First-principles data

With vdW-DF-cx, we obtain for the (1 0 0) surface of PdAu4Ag3 (space group I4/mmm, No. 139) (d_slab = 4.0 Å) a density of states within about 0.2 eV of the Fermi level of 0.244 states/eV per atom. With r²SCAN, we obtain for Cd2HfTiO6 (space group R3, No. 146) a volume of 12.5 Å³ per atom. With rVV10, we obtain for a free-standing 2D crystal of CdSn2O2Br2 (space group C2/m, No. 12) (number of layers: 2) an electron affinity of 3.89 eV. Calculations on Mg3Rh2NiIn3 (space group P-62m, No. 189) with PBEsol (remark: doubtful: the k-mesh, or the interpolation on it, may be too coarse) yield a density of states within about 0.2 eV of the Fermi level of 0.404 states/eV per atom. With r²SCAN+D3(BJ), we obtain for a neutral P antisite on the As site in Rb2AsP2 (space group Fmmm, No. 69) (supercell size: 50 atoms, reference: pure elements) a defect formation energy of -0.12 eV. With PBEsol, we obtain for the (0 1 0) surface of NaMn3O6 (space group C2/m, No. 12) (d_slab = 16.9 Å) a work function of 4.58 eV. With MGGAC, we obtain for Pd5AuBi2 (space group I4/mmm, No. 139) (remark: doubtful) a density of states within about 0.4 eV of the Fermi level of 0.670 states/eV per atom. Calculations on a neutral In-site vacancy (site 3 of 3) in In3GaAl3P7 (space group Imm2, No. 44) (calculated in a cell of 28 atoms) with HSE06 yield a calculated widest gap near the Fermi level of 1.357 eV and a calculated gap between filled and empty levels of 0.000 eV. With r²SCAN, we obtain for PtAg3 (space group R-3m) a density of states within about 0.2 eV of the Fermi level of 0.322 states/eV per atom and a mean Fermi velocity of 10.21 10⁵ m/s. With r²SCAN, we obtain for a Sc-for-Hf substitution in C14 HfFe2 (on 1 of 12 sublattice sites) a density of states within about 0.4 eV of the Fermi level of 0.495 states/eV per atom, a spin polarisation near the Fermi level of -2.30 %, a net spin moment of the cell of 41.76 μB and a largest spin moment on one atom of 2.322 μB. With r²SCAN+D3(BJ), we obtain for a free-standing 2D crystal of SbP (antimony monophosphide) (space group R3m, No. 160) (number of layers: 2) a calculated band gap of 0.00 eV. With r²SCAN+D3(BJ), we obtain for a free-standing 2D crystal of DySBr (space group Pmmn, No. 59) (1-layer slab) an energy of formation of -2.35 eV per atom. With PBEsol+DMFT, we obtain for Hf3RhCo2 (space group P4/mmm, No. 123) a largest lasting moment of a d shell in the paramagnet of 0.533 μB, a largest instantaneous moment of a d shell of 1.495 μB and a mass enhancement of the quasiparticles of 1.607. Calculations on Nb8MoRh7 (space group I4mm, No. 107) (intermediate defect pair) with PBEsol yield a density of states within about 0.4 eV of the Fermi level of 0.920 states/eV per atom. Calculations on a neutral Mn antisite on the P site in BaMnPF (space group P4/nmm, No. 129) (calculated in a cell of 32 atoms) with PBEsol yield a density of states within about 0.4 eV of the Fermi level of 0.631 states/eV per atom and a largest spin moment on one atom of 1.537 μB. With HSE06, we obtain for the (11-20) surface of Rh3NiGa2 (space group P-3m1, No. 164) (d_slab = 4.2 Å) (remark: doubtful: it includes the strain energy of another functional's geometry) a surface energy of 1.94 J/m². Calculations on a neutral Zr-site vacancy in Zr4MoIr3 (space group I4/mmm, No. 139) (supercell size: 32 atoms, reference: pure elements) with PBEsol (remark: doubtful) yield a defect formation energy of 3.91 eV. Calculations on CoCu6Al (space group R-3m, No. 166) with PBEsol yield a lowest optical phonon at the zone centre (negative if imaginary) of 96.21 cm⁻¹. With r²SCAN, we obtain for the (1 0 0) surface of AgIn2PSe2 (space group I-4m2, No. 119) (d_slab = 8.4 Å) an ionization potential of 4.64 eV. With r²SCAN, we obtain for a neutral Pd-site vacancy (next to 8 Pd and 4 Ti) in TiMnPd6 (space group P4/mmm, No. 123) (supercell size: 32 atoms, reference: pure elements) a defect formation energy of 1.73 eV. With PET-OMAD-S (machine-learned potential), we obtain for Sc2N (space group I4_1/amd, No. 141) a lowest optical phonon at the zone centre (negative if imaginary) of 173.3 cm⁻¹. With LDA, we obtain for an Au-for-Co substitution in TaCoNiSi3 (space group R3m, No. 160) (on 1 of 4 sublattice sites) (remark: doubtful: it includes the strain energy of another functional's geometry) a substitution energy of 2.54 eV. With HSE06, we obtain for the (0 1 0) surface of BiNbO4 (bismuth orthoniobate) (space group C2/c, No. 15) (d_slab = 11.2 Å) a calculated band gap of 3.91 eV. Experimentally, bulk BiNbO4 (phase not stated) has a band gap of 2.6 eV. With PET-OMat-S (machine-learned potential), we obtain for V3RuTe6 (space group R-3) (remark: not the ground state; doubtful: the cell and its end members may not have kept one structure) an energy of mixing from Ru2Te3 and V2Te3 in the R-3 structure of 20.82 meV/atom. With HSE06, we obtain for a neutral O-site vacancy (site 4 of 4) in HfGe3O8 (space group P2/m, No. 10) (supercell size: 48 atoms, reference: pure elements) (remark: doubtful: it includes the strain energy of another functional's geometry) a defect formation energy of 5.65 eV. Calculations on Be2Si2PAs3 (space group C2, No. 5) with WC yield a calculated widest gap near the Fermi level of 0.813 eV and a calculated gap between filled and empty levels of 0.813 eV. With HSE06, we obtain for the (11-20) surface of LiBa2AgP2 (space group P-6m2, No. 187) (d_slab = 6.7 Å) a calculated smallest direct gap of 1.112 eV. With r²SCAN+SOC, we obtain for Ti2Hf3C3N2 (space group R3m) a density of states within about 0.4 eV of the Fermi level of 0.242 states/eV per atom. With PBEsol, we obtain for MoPd2Ge3 (space group Pmc21) an energy of formation of -0.41 eV per atom. With r²SCAN+D3(BJ), we obtain for a sheet of Mo2S3Te (space group C2/m) (2 layers) a hole mass (harmonic mean over directions) of 2.233 m_e. Calculations on the (1 0 0) surface of Pt2AgGa2 (space group P4/mbm, No. 127) (d_slab = 7.4 Å) with r²SCAN+SOC yield a surface energy of 1.48 J/m². With SOGGA, we obtain for a N-for-O substitution (site 2 of 2) in TaV2MoO6 (space group P1, No. 1) (on 1 of 18 sublattice sites) (remark: doubtful) a net spin moment of the cell of 8.001 μB and a largest spin moment on one atom of 1.975 μB.